First-principles data

In the lab, GaTe (C2/m) shows a Debye temperature of 158 K (monoclinic). At the r²SCANh level, monoclinic gallium monotelluride (space group C2/m, No. 12) shows a ΘD of 151 K. At the evGW0 level, SnCdNa2S4 (space group C2, No. 5) (r2SCAN+rVV10 optimized structure) shows a theoretical Eg^dir of 3.82 eV.